Computed values

* Ta3C2 (space group R-3m): Meep, on r2SCAN wire-grid extinction ratio at 365 nm 28.1 dB, wire-grid transmittance at 365 nm 65 %
* TiHfSb (space group Pnma): Meep, on r2SCAN wire-grid extinction ratio at 365 nm 28.2 dB, wire-grid transmittance at 365 nm 65 %
* BiZr (space group Cmcm): Meep, on r2SCAN wire-grid extinction ratio at 365 nm 37.3 dB, wire-grid transmittance at 365 nm 63 %
* Ag3Pd4 (space group R-3m): Meep, on r2SCAN wire-grid extinction ratio at 365 nm 21.6 dB, wire-grid transmittance at 365 nm 65 %
* Al4Fe5Si (space group C2/m), gap: HSE06, wavelength: 365, period: 100, width: 30, height: 150: Meep, on r2SCAN wire-grid extinction ratio at 365 nm 23.7 dB, wire-grid transmittance at 365 nm 66 %
* Y4CdS2 (space group Cmcm): Meep, on r2SCAN wire-grid extinction ratio at 365 nm 14.5 dB, wire-grid transmittance at 365 nm 63 %
* iron monogermanide (space group C2/m): Meep, on r2SCAN wire-grid extinction ratio at 365 nm 26.2 dB, wire-grid transmittance at 365 nm 65 %
* MoSi2-type Al2Fe (space group I4/mmm): Meep, on r2SCAN wire-grid extinction ratio at 365 nm 39.1 dB, wire-grid transmittance at 365 nm 63 %
* Hf3Ti2Al3 (space group P63/mcm): Meep, on r2SCAN wire-grid extinction ratio at 365 nm 24.0 dB, wire-grid transmittance at 365 nm 65 %
* Hf3CN2 (space group Immm): Meep, on r2SCAN wire-grid extinction ratio at 365 nm 6.6 dB, wire-grid transmittance at 365 nm 74 %
* Cu3Pd2Tb (space group P6/mmm): Meep, on r2SCAN wire-grid extinction ratio at 365 nm 23.2 dB, wire-grid transmittance at 365 nm 66 %
* ScV3O9 (space group C2/c): Meep, on r2SCAN+U with the gap of HSE06 wire-grid extinction ratio at 365 nm 0.0 dB, wire-grid transmittance at 365 nm 96 %